First-principles data

BiCrPoO6 (P-31c, trigonal) | r²SCAN | cell volume per atom: 13.4 Å³ per atom
LaCo5Zn7 (Imm2, orthorhombic) | r²SCAN | cell volume per atom: 14.3 Å³ per atom
KTa3O6(TeO3)2 (Pbcm, orthorhombic) | r²SCAN | cell volume per atom: 14.4 Å³ per atom
NiPtAg2 (P4mm, tetragonal) | r²SCAN | cell volume per atom: 15.1 Å³ per atom